formula	symmetry	theory	result
SrSn₃S₄	#6	r2SCAN+rVV10	average Bader volume per Sr atom 18.4 Å3; average Bader volume per Sn atom 22.5 Å3; average Bader volume per S atom 27.6 Å3
Ba4InSb4	P42/nmc	r2SCAN+rVV10	formation enthalpy -1.1 eV atom⁻¹
Sr₅Mg₄In	#123	r2SCAN meta-GGA	ε1 at 633 nm -4.4; ε2 at 633 nm 13
YBiSe₃	#11	r2SCAN+rVV10	mean atoms-in-molecules (AIM) charge on Y 1.96 e; mean atoms-in-molecules (AIM) charge on Bi 1.16 e; mean atoms-in-molecules (AIM) charge on Se -1.04 e
ScTeBr	#59	r2SCAN+rVV10	electron occupation of the 3d subshell per scandium atom 1.6; electron occupation of the 5s subshell per tellurium atom 1.8; occupied Te 5s band centre relative to the VBM -10.90 eV; electron occupation of the 5p subshell per tellurium atom 4.6; occupied Te 5p band centre relative to the VBM -2.41 eV; electron occupation of the 4p subshell per bromine atom 5.4
Fr2ReCl6	Fm-3m	r2SCAN+rVV10	first-neighbor distance r(Re–Cl) 2.37 Å; first-neighbor distance r(Fr–Cl) 3.66 Å
BaMn₂Ge₂	#139	r2SCAN meta-GGA	volume per atom 22 A^3/atom
YbAgSn	#187	r2SCAN meta-GGA	R(450 nm) 58 %; R(550 nm) 58 %; R(633 nm) 55 %; R(650 nm) 56 %